Computed values

vanadium nitride (VN) (P-6m2, #187), palladium diffusion by exchange with a vacancy, replacing vanadium, with a vanadium-site vacancy as its partner; PBEsol on r2SCAN geometries (remark: not checked against measurements; a structure wasn't relaxed in its final electronic state; activation energies built on it missed their lab check); barrier to migration parallel to the (001) plane: 3.19 eV; upper limit on the migration energy for diffusion in all three dimensions: 3.19 eV
tantalum nitride (TaN) (P-62m, #189), interstitial beryllium (Be_{i}) diffusion; DFT (r2SCAN) (remark: not checked against measurements); energy barrier for migration parallel to [001]: 1.06 eV; 3D migration barrier: 2.28 eV
ditungsten carbide (W2C) (P-31m, #162), potassium diffusion by exchange with a vacancy, replacing tungsten, with a tungsten-site vacancy as its partner; PBEsol on r2SCAN geometries (remark: not checked against measurements; activation energies built on it missed their lab check); 3D migration barrier: 4.84 eV; maximum saddle-point energy of the dopant-moving jumps, with the lowest dopant–vacancy pair as zero: 4.84 eV
diffusion of the interstitial H along the coincidence interface of RuAl(110) with Si-terminated 3C-SiC(111), 13:20 supercell match, relative rotation 16.1°, with the strain (0.8% and -1.3%) applied to SiC; DFT (PBEsol) (remark: the same calculation in r2SCAN missed its lab check; an idealized interface); migration activation energy Ea,m parallel to [001]: 0.91 eV; migration activation energy Ea,m parallel to [1-10]: 0.91 eV; migration barrier along the easiest direction, referenced to bulk: 0.73 eV; migration barrier in the easiest direction minus the bulk's, plus the segregation energy: 0.01 eV
molybdenum phosphide (MoP) (P-6m2, #187), interstitial osmium (Os_{i}) diffusion; DFT (r2SCAN) (remark: not checked against measurements); barrier to migration parallel to the (001) plane: 1.33 eV; 3D migration barrier: 1.63 eV; transition-state solution energy of Os, highest saddle, vs. elemental bulk Os: 8.02 eV
quartz-type germanium dioxide, interstitial hafnium (Hf_{i}) diffusion, path: the lowest for long-range travel along one line, charge +4; hybrid DFT (HSE06) (remark: not checked against measurements); migration barrier Em: 0.96 eV
diffusion of the interstitial O along the coincidence interface of Al3Sc(111) with two sheets of graphene, 3:16 coincidence cell, 30° rotation, graphene strained 1.8% and 1.8%; rev-vdW-DF2 (remark: the same calculation in r2SCAN missed its lab check; an idealized interface); migration activation energy Ea,m parallel to [10-1]: 0.98 eV; migration activation energy Ea,m parallel to [-12-1]: 0.98 eV; migration barrier along the easiest direction, referenced to bulk: 0.48 eV; migration barrier in the easiest direction minus the bulk's, plus the segregation energy: -0.94 eV
nickel monosilicide (NiSi) (Pnma, #62), iridium diffusion by exchange with a vacancy, Ir_Si + V_Si start, lowest-energy pair with Ir on the Ni site, axes b < a < c; PBEsol on r2SCAN geometries (remark: not checked against measurements; activation energies built on it missed their lab check); energy barrier for migration parallel to [010]: 1.52 eV; in-plane (100) migration barrier, upper bound: 1.69 eV; upper limit on the migration energy for diffusion in all three dimensions: 1.93 eV; maximum saddle-point energy of the dopant-moving jumps, with the lowest dopant–vacancy pair as zero: 1.38 eV
diffusion of the interstitial B in bulk C11b MoSi2; DFT (PBEsol) (remark: not checked against measurements); migration activation energy: 1.95 eV
IrAl (Pm-3m, #221), iron diffusion by exchange with a vacancy, replacing iridium, with an iridium-site vacancy as its partner; optB86b-vdW on r2SCAN geometries (remark: not checked against measurements; an upper bound; activation energies built on it missed their lab check); 3D migration barrier: 4.43 eV; maximum saddle-point energy of the dopant-moving jumps, with the lowest dopant–vacancy pair as zero: 3.40 eV
diffusion of the Ni self-interstitial along the coincidence interface of NiAl(110) with N-terminated wurtzite AlN(000-1), matched at 8:11 surface cells, rotated by 12.4°, AlN strained by 3.7% and -2.7%; DFT (PBEsol) (remark: the same calculation in r2SCAN missed its lab check; an idealized interface; a path might leave an antisite behind; may depend on the cell's width); migration activation energy Ea,m parallel to [001]: 2.05 eV; migration barrier along the easiest direction, referenced to bulk: 1.25 eV; migration barrier in the easiest direction minus the bulk's, plus the segregation energy: -2.17 eV
bixbyite scandium oxide, interstitial palladium (Pd_{i}) diffusion, path: the lowest for long-range travel, charge 0; DFT (r2SCAN) (remark: not checked against measurements); migration barrier Em: 0.81 eV